Simulation summary

compound  symmetry  method  result
Ni2CuZn9  No. 2  r2SCAN meta-GGA  Drude plasma energy ħΩ_p 6.16 eV; r.m.s. Fermi speed 8.72 ×10⁵ m/s; ρ0λ product 12.0 ×10⁻¹⁶ Ω m²; minimum plasma frequency 5.82 eV; maximum plasma frequency 6.68 eV; product of resistivity and electron mean free path along the most favourable axis 10.6 ×10⁻¹⁶ Ω m²
Sr3Ni6Sb4As2  No. 71  r2SCAN meta-GGA  average volume per atom 20.0 Å3/atom
Cd2SnGeAs4  No. 121  r2SCAN+rVV10  shortest Ge–As bond length 2.46 Å; shortest Cd–As bond length 2.61 Å; shortest Sn–As bond length 2.65 Å
double perovskite Sr2NdTaO6  -  r2SCAN meta-GGA  elastic stiffness constant C11 219 GPa; elastic stiffness constant C12 118 GPa; elastic stiffness constant C13 84.4 GPa; elastic stiffness constant C22 235 GPa; elastic stiffness constant C23 78.5 GPa; elastic stiffness constant C33 249 GPa
Ce4N2Te2Se  No. 12  r2SCAN+rVV10  shortest Ce–N bond length 2.21 Å; shortest Ce–Se bond length 2.96 Å; shortest Ce–Te bond length 3.34 Å
Ba2AuBi  No. 225  r2SCAN+rVV10  me* 0.17 m₀
EuAg2  No. 74  r2SCAN+U  average europium spin moment with its induced spin polarisation included 7.19 μB
C19H25NO8  P1  r2SCAN+rVV10  E_f -0.38 eV per atom